Compound & Symmetry & System & Functional & Remark & Result \\
\hline
orthorhombic In$_5$Ga$_3$P$_3$As$_5$ & Pmm2 & neutral As vacancy (V$_\text{As}$) (site 4 of 4), 32-atom cell & r²SCAN & doubtful: the moment doesn't fit the electron count, so bands are partly filled on this k-mesh & net spin moment of the cell 0.852 μB; largest spin moment on one atom 0.092 μB \\
rock-salt GaN & Fm-3m & Fe substituting for Ga, 1 in 27 & GGA-PBEsol & doubtful & net spin moment of the cell 1.364 μB; largest spin moment on one atom 1.186 μB \\
Ag2VAsO6 & P-1 & Ge substituting for As, 1 in 4 & GAM & - & net spin moment of the cell 0.972 μB; largest spin moment on one atom 0.131 μB \\
monoclinic Rb$_2$Cd$_2$SSe$_2$ & C2/m & neutral Cd vacancy (V$_\text{Cd}$), 28-atom cell & r2SCAN+rVV10 & - & net spin moment of the cell 1.951 μB; largest spin moment on one atom 0.408 μB \\
M-YNbO$_4$ & - & Mo replacing Y (Mo$_\text{Y}$), 1 in 4 & r²SCAN & - & net spin moment of the cell 3 μB \\
trigonal Cd$_3$Zn$_3$S$_4$Te$_2$ & P3m1 & Sb replacing Te (Sb$_\text{Te}$) (site 2 of 2), 1 in 8 & r2SCAN+rVV10 & doubtful: the moment doesn't fit the electron count, so bands are partly filled on this k-mesh & net spin moment of the cell 0.556 μB; largest spin moment on one atom 0.139 μB \\
corundum-type In$_2$S$_3$ & - & Bi replacing S (Bi$_\text{S}$), 1 in 18 & GGA-PBEsol & doubtful & net spin moment of the cell 0.099 μB; largest spin moment on one atom 0.028 μB \\
hexagonal Bi$_2$Ge$_3$O$_9$ & P6$_3$/m & Be replacing Bi (Be$_\text{Bi}$), 1 in 4 & HLE17 & - & net spin moment of the cell 0.971 μB; largest spin moment on one atom 0.085 μB \\
trigonal GaAl$_3$PAs$_3$ & P3m1 & neutral As vacancy (V$_\text{As}$) (next to 3 Al and 1 Ga), 32-atom cell & r2SCAN+D4 & doubtful: the moment doesn't fit the electron count, so bands are partly filled on this k-mesh & net spin moment of the cell 0.889 μB; largest spin moment on one atom 0.087 μB \\
monoclinic Na$_2$ScCrO$_4$ & P2/m & neutral O vacancy (V$_\text{O}$) (3-fold site), 32-atom cell & LDA+U & - & net spin moment of the cell 12 μB; largest spin moment on one atom 3.081 μB \\
α-RbN$_3$ & - & Sr replacing Rb (Sr$_\text{Rb}$), 1 in 8 & LDA & doubtful & net spin moment of the cell 0.001 μB; largest spin moment on one atom 0.000 μB \\
M'-LuTaO$_4$ & - & Ce replacing Lu (Ce$_\text{Lu}$), 1 in 4 & PBEsol+U & - & net spin moment of the cell 1 μB; largest spin moment on one atom 0.977 μB \\